We ran DFT-r2SCAN on Ba2Ca12Ga7 (space group P-6, hexagonal) and found that its Ba 5d partial density of states at the Fermi level per eV per Ba atom is 0.46, its Ca 3d partial density of states at the Fermi level per eV per Ca atom is 0.31, its Ga 4s partial density of states at the Fermi level per eV per Ga atom is 0.010 and its Ga 4p partial density of states at the Fermi level per eV per Ga atom is 0.95. We ran DFT-r2SCAN on SrPtCuSb2 (space group P4/nmm, tetragonal) and found that its Sr 4d partial density of states at the Fermi level per eV per Sr atom is 0.17, its Pt 5d partial density of states at the Fermi level per eV per Pt atom is 0.25, its Cu 3d partial density of states at the Fermi level per eV per Cu atom is 0.10, its Sb 5s partial density of states at the Fermi level per eV per Sb atom is 0.030 and its Sb 5p partial density of states at the Fermi level per eV per Sb atom is 0.34. We ran DFT-r2SCAN on Sc6Mg5Tl (space group Cmmm, orthorhombic) and found that its Sc 3d partial density of states at the Fermi level per eV per Sc atom is 1.25, its Tl 6s partial density of states at the Fermi level per eV per Tl atom is 0.009 and its Tl 6p partial density of states at the Fermi level per eV per Tl atom is 0.22. When La6SbP2Te3 (space group C2/m) is calculated with r2SCAN+rVV10, the La 5d partial density of states at the Fermi level per eV per La atom is 0.60, the La 4f partial density of states at the Fermi level per eV per La atom is 0.081, the Sb 5s partial density of states at the Fermi level per eV per Sb atom is 0.002, the Sb 5p partial density of states at the Fermi level per eV per Sb atom is 0.083, the P 3p partial density of states at the Fermi level per eV per P atom is 0.041 and the Te 5s partial density of states at the Fermi level per eV per Te atom is 0.002. When SrCa2LaAu4 (space group R-3m, rhombohedral) is calculated with DFT-r2SCAN, the Sr 4d partial density of states at the Fermi level per eV per Sr atom is 0.63, the Ca 3d partial density of states at the Fermi level per eV per Ca atom is 0.38, the La 5d partial density of states at the Fermi level per eV per La atom is 1.10, the La 4f partial density of states at the Fermi level per eV per La atom is 0.12 and the Au 5d partial density of states at the Fermi level per eV per Au atom is 0.057. When LaMnCoC2 (space group I-4m2, tetragonal) is calculated with DFT-r2SCAN, the La 5d partial density of states at the Fermi level per eV per La atom is 0.35, the La 4f partial density of states at the Fermi level per eV per La atom is 0.064, the Mn 3d partial density of states at the Fermi level per eV per Mn atom is 0.48, the Co 3d partial density of states at the Fermi level per eV per Co atom is 0.58 and the C 2p partial density of states at the Fermi level per eV per C atom is 0.13. When La4GeTeSe2 (space group P2/m) is calculated with r2SCAN+rVV10, the Se 4p partial density of states at the Fermi level per eV per Se atom is 0.054. When Pu2Ru2CP2 (space group C2/m) is calculated with DFT-r2SCAN, the Pu 6d partial density of states at the Fermi level per eV per Pu atom is 0.25, the Pu 5f partial density of states at the Fermi level per eV per Pu atom is 1.27, the Ru 4d partial density of states at the Fermi level per eV per Ru atom is 0.31, the C 2p partial density of states at the Fermi level per eV per C atom is 0.12 and the P 3p partial density of states at the Fermi level per eV per P atom is 0.13. We ran DFT-r2SCAN on Sr2Pt4AgSn3 (space group P-4m2, tetragonal) and found that its Sr 4d partial density of states at the Fermi level per eV per Sr atom is 0.37, its Pt 5d partial density of states at the Fermi level per eV per Pt atom is 0.31, its Ag 4d partial density of states at the Fermi level per eV per Ag atom is 0.063, its Sn 5s partial density of states at the Fermi level per eV per Sn atom is 0.057 and its Sn 5p partial density of states at the Fermi level per eV per Sn atom is 0.54. We ran r2SCAN+rVV10 on Sr8Bi5Se (space group I-4) and found that its Sr 4d partial density of states at the Fermi level per eV per Sr atom is 0.23, its Bi 6s partial density of states at the Fermi level per eV per Bi atom is 0.004, its Bi 6p partial density of states at the Fermi level per eV per Bi atom is 1.01 and its Se 4p partial density of states at the Fermi level per eV per Se atom is 0.063. When K2PaTeO6 (space group P4mm) is calculated with DFT-r2SCAN, the Pa 6d partial density of states at the Fermi level per eV per Pa atom is 0.024, the Pa 5f partial density of states at the Fermi level per eV per Pa atom is 0.21, the Te 5s partial density of states at the Fermi level per eV per Te atom is 0.30, the Te 5p partial density of states at the Fermi level per eV per Te atom is 0.089 and the O 2p partial density of states at the Fermi level per eV per O atom is 0.11. We ran DFT-r2SCAN on TaNiSi (space group Pnma, orthorhombic) and found that its Ta 5d partial density of states at the Fermi level per eV per Ta atom is 0.75, its Ni 3d partial density of states at the Fermi level per eV per Ni atom is 0.59 and its Si 3p partial density of states at the Fermi level per eV per Si atom is 0.15. When WMo4Cr (space group P4/mmm) is calculated with DFT-r2SCAN, the W 5d partial density of states at the Fermi level per eV per W atom is 0.35, the Mo 4d partial density of states at the Fermi level per eV per Mo atom is 0.39 and the Cr 3d partial density of states at the Fermi level per eV per Cr atom is 0.56. When In2Sn5 (space group Immm, orthorhombic) is calculated with DFT-r2SCAN, the In 5s partial density of states at the Fermi level per eV per In atom is 0.11, the In 5p partial density of states at the Fermi level per eV per In atom is 0.32, the Sn 5s partial density of states at the Fermi level per eV per Sn atom is 0.078 and the Sn 5p partial density of states at the Fermi level per eV per Sn atom is 0.41. We ran DFT-r2SCAN on Y4Ta2Sn3C3 (space group C2/c, monoclinic) and found that its Y 4d partial density of states at the Fermi level per eV per Y atom is 0.44, its Ta 5d partial density of states at the Fermi level per eV per Ta atom is 0.65, its Sn 5s partial density of states at the Fermi level per eV per Sn atom is 0.016, its Sn 5p partial density of states at the Fermi level per eV per Sn atom is 0.16 and its C 2p partial density of states at the Fermi level per eV per C atom is 0.090. We ran DFT-r2SCAN on Ti6MoRh5 (space group Cmmm, orthorhombic) and found that its Ti 3d partial density of states at the Fermi level per eV per Ti atom is 0.95, its Mo 4d partial density of states at the Fermi level per eV per Mo atom is 0.26 and its Rh 4d partial density of states at the Fermi level per eV per Rh atom is 0.73.